DFT results

Calculations on VCsN2 (space group #227) with r2SCAN meta-GGA yield a crystal density of 4.89 g/cm^3, a decomposition energy ΔEd (compound minus competing phases) of -198 meV/atom and a cohesive energy of 4.69 eV per atom.

Calculations on Mn2NdSi2 (space group #139) with r2SCAN meta-GGA yield a crystal density of 5.78 g/cm^3, a decomposition energy ΔEd (compound minus competing phases) of -84 meV/atom and an electronic density of states at the Fermi level N(EF) of 0.63 per eV per atom.